First-principles data

| Formula | System | Method | Remark | a_iso(¹¹⁵In) [MHz] | ¹¹⁵In hyperfine coupling tensor principal component (smallest in magnitude) [MHz] | Middle eigenvalue of the In-115 hyperfine matrix (ordered by magnitude) [MHz] | Principal value of A(¹¹⁵In) with the largest magnitude [MHz] |
|---|---|---|---|---|---|---|---|
| amorphous form of InGaZnO4 | In atom (neighbours O at 2.12, 2.17, 2.21, 2.32 and 2.35 Å; H at 1.87 Å; nearest metal Zn at 3.04 Å; 1.87 Å from the defect) at an O vacancy holding one H (charge 0; as H on metal; the missing O was bonded to 1 In, 1 Ga and 1 Zn; nearest metals In at 1.9 Å, Zn at 2.0 Å, Ga at 2.3 Å, In at 2.8 Å and In at 3.5 Å) | LAK on r2SCAN geometries | not checked against measurements; a learned potential made the glass; it may ionize in a larger cell; the isotropic part lacks core polarization; this form is never the stable one in HSE06 | 623 | 597 | 598 | 673 |